Computed values

(11-20) hexagonal TiPdGe surface (space group P-6m2), 10.6 Å thick
functional: DFT-PBEsol
electronic DOS in a window of about ±0.2 eV centered on the Fermi energy: 0.745 states/eV per atom

tetragonal TiNb<sub>2</sub>Sb (space group P4<sub>2</sub>/mmc), Pb replacing Sb, 1 out of 8
functional: r2SCAN+rVV10
electronic DOS in a window of about ±0.4 eV centered on the Fermi energy: 1.018 states/eV per atom

orthorhombic WTi<sub>2</sub>IrO<sub>8</sub> (space group Cmm2)
functional: PBEsol+U
electronic DOS in a window of about ±0.4 eV centered on the Fermi energy: 0.198 states/eV per atom

Co (space group Fm-3m), (110) surface, 11.0 Å film
functional: DFT-PBEsol
mean nearest-neighbour distance: 2.380 angstrom
film thickness (nucleus to nucleus): 9.567 angstrom
minimum nearest-neighbour distance: 2.334 angstrom

(110) tetragonal Sc<sub>5</sub>ZrIn<sub>4</sub> surface (space group P4/mmm), 7.0 Å thick
functional: DFT-PBEsol
computed energy band gap: 0.00 eV

tetragonal Hf<sub>2</sub>ZrTiN<sub>4</sub> (space group P4/mmm), B replacing N (next to 4 Hf and 2 Zr), 1 out of 16
functional: DFT-HSE06
substitutional energy: 2.29 eV

orthorhombic La<sub>3</sub>PdGe<sub>3</sub> (space group Imm2)
functional: PET-OMat-S (machine-learned potential)
volume per atom: 25.8 Å³/atom

(110) tetragonal FeCo<sub>2</sub>Ni surface (space group P4mm), 3.5 Å thick
functional: HISS
electronic DOS in a window of about ±0.2 eV centered on the Fermi energy: 0.137 states/eV per atom
DOS spin polarization near E<sub>F</sub>: 99.95 %
maximum local spin moment: 3.292 μB

tetragonal RuPtAl<sub>2</sub> (space group P4/mmm), neutral Pt-on-Al antisite defect, 32-atom cell, chemical potentials of the pure elements
functional: DFT-r2SCAN
E<sub>f</sub>: 2.66 eV

(100) tetragonal Ti<sub>2</sub>TaNbN<sub>4</sub> surface (space group I4/mmm), 4.3 Å thick
functional: DFT-PBEsol
surface energy σ: 1.42 J/m^2

TaNb4 (space group I4/m), (001) surface, 9.8 Å film
functional: DFT-PBEsol
electronic DOS in a window of about ±0.2 eV centered on the Fermi energy: 0.983 states/eV per atom

tetragonal bismuth oxyselenide (space group I4/mmm), Be replacing Bi, 1 out of 10
functional: DFT-HSE06
remark: doubtful
net magnetic moment of the simulation cell (spin only): 0.000 μB
maximum local spin moment: 0.000 μB